{"formula": "cubic Si", "sg": "Fd-3m, No. 227", "case": "S on an interstitial site at the Shockley partial with a 90° angle between Burgers vector and dislocation line, Burgers vector 1/6⟨112⟩, line along ⟨110⟩, glide plane (111), core structure: glide set, with the double-period reconstruction, one defect per 15.4 Å of line", "xc": "HSE06 on r2SCAN geometries", "remark": "the same calculation in r2SCAN missed its lab check", "binding energy to the dislocation (positive = attractive) at a Fermi level 0.09 eV above the VBM [eV]": 1.87, "binding energy to the dislocation (positive = attractive) at a Fermi level 0.97 eV above the VBM [eV]": 1.87}